Calculated properties

Q: What does MACE-MPA-0 (machine-learned potential) give for Al₂NiCo [P2₁, no. 4]?
A: The E_f is -0.54 eV atom⁻¹.

Task: estimate the PBE+D3(BJ) result for MoTaS₂Se₂ [Pm, no. 6].
Answer: E_f -0.89 eV atom⁻¹

Q: What does DFT-LDA give for an ordered PbS₀.₈Se₀.₂(110) slab [I4/mmm, no. 139] (11.8 Å film)?
A: The valence band maximum below the vacuum level is 4.55 eV.

Q: What does PET-OMat-S+D3(BJ) (machine-learned potential) give for Al₂InAsSb₂ [Cm, no. 8] (remark: without LO-TO splitting)?
A: The highest phonon wavenumber at q = 0 (without LO–TO splitting) is 343 cm⁻¹.

Q: What does revPBE give for TlLi₃TeSe₂ [P4/mmm, no. 123]?
A: The DOS within ~0.4 eV of E_F is 0.324 states/eV per atom.

Q: What does DFT-LDA give for Pd₄Co₃ [C2/m, no. 12]?
A: The net magnetization is 0.96 Bohr magnetons per atom.

Q: What does RPBE give for a PbCa₂F₆(101̄0) slab [P3̄m1, no. 164] (13.9 Å film)?
A: The valence band maximum below the vacuum level is 6.32 eV.

Task: estimate the DFT (PBE) result for Bi substituting for Ge (site 5 of 5) in Ni8Ge5Si3 [Pm] (1 in 10).
Answer: DOS within ~0.4 eV of E_F 0.352 states/eV per atom

Q: What does SevenNet-l3i5 (machine-learned potential) give for a delta′-Ti₂N(110) slab [I4₁/amd, no. 141] (7.3 Å film)?
A: The surface energy is 2.01 J m⁻².

Task: estimate the DFT (PBEsol) result for a Si₂CGe(010) slab [Cm, no. 8] (8.6 Å film).
Answer: DOS within ~0.2 eV of E_F 0.148 states/eV per atom

Q: What does DFT (PBE) give for Ti₄CuLiS₈ [F4̄3m, no. 216]?
A: The Voigt–Reuss–Hill shear modulus is 29.03 GPa, the Hill-averaged Young's modulus is 77.55 GPa, the frequency of the highest optical mode at Γ in the computed cell is 428.5 cm⁻¹ and the mixing enthalpy with respect to Fd3̄m LiTi₂S₄ and Fd3̄m CuTi₂S₄ is 2.543 meV/atom.

Task: estimate the r2SCAN meta-GGA result for a substitutional sulfur impurity at the chlorine site (S_Cl) in PbClI [Pnma, no. 62] (1 in 8).
Answer: net spin magnetization integrated over the cell 1 μ_B and maximum site-projected spin moment 0.263 μ_B

Q: What does DFT (PBE) give for the (110) surface of CsTlClI [P4mm] (10.6 Å film)?
A: The mean nearest-neighbor separation is 3.214 Å, the film thickness t from the outermost nuclear positions is 7.036 Å and the shortest nearest-neighbor distance is 2.898 Å.

Task: estimate the DFT (PBE) result for ordered HgTe₀.₅Se₀.₅ [P4̄m2, no. 115].
Answer: frequency of the highest optical mode at Γ in the computed cell 145.0 cm⁻¹ and mixing enthalpy with respect to F4̄3m HgSe and F4̄3m HgTe 10.88 meV/atom

Q: What does DFT (PBE) give for a fluorite-type Ga₂Au(111) slab (14.1 Å film) (remark: doubtful: it includes the strain energy of another functional's geometry)?
A: The surface energy is 0.69 J m⁻².

Task: estimate the optB88-vdW result for a TaSiC₂(112̄0) slab [R3m, no. 160] (6.4 Å film) (remark: doubtful: it includes the strain energy of another functional's geometry).
Answer: surface energy 2.05 J m⁻²

Task: estimate the DFT (PBEsol) result for a neutral vacancy on the zinc sublattice (V_Zn) (next to 3 S and 1 Se) in ordered Mg₀.₂₅Zn₀.₇₅S₀.₇₅Se₀.₂₅ [R3m, no. 160] (32-atom cell).
Answer: average nearest-neighbor outward relaxation at the defect site -0.071 Å and largest host-atom relaxation distance 0.289 Å

Task: estimate the DFT (PBEsol) result for a hexagonal GaMn₃(0001) slab (4.2 Å film) (remark: doubtful: it includes the strain energy of another functional's geometry).
Answer: surface energy 2.14 J m⁻²

Task: estimate the PET-OMAD-S (machine-learned potential) result for TaWMo10 [I4/mmm].
Answer: B_0 256 GPa

Task: estimate the DFT (PBE) result for ordered Sn₀.₅GeSi₁.₅N₄ [Pm, no. 6].
Answer: a-axis lattice constant 7.926 Å, cell length b 3.068 Å and unit-cell parameter c 8.069 Å

Task: estimate the vdW-DF-cx result for a Fe₂YB₂(100) slab [I4/mmm, no. 139] (3.6 Å film).
Answer: net magnetization 0.74 Bohr magnetons per atom

Task: estimate the DFT (PBE) result for a trigonal Te(0001) slab [P3₁21, no. 152] (15.9 Å film).
Answer: work function 4.63 eV
Experimentally, Te (A8, P3121) has a work function of 4.76 eV (photoelectric).

Task: estimate the DFT (PBE) result for a neutral H interstitial in calcite-type GaBO3 [R-3c] (40-atom cell, from the pure elements) (remark: doubtful: it includes the strain energy of another functional's geometry).
Answer: E_f 3.38 eV

Task: estimate the DFT (PBEsol) result for a neutral vacancy on the selenium sublattice (V_Se) in a sheet of ordered GeS₀.₅Se₀.₅ (32-atom cell) (remark: doubtful).
Answer: valence band maximum below the vacuum level 4.47 eV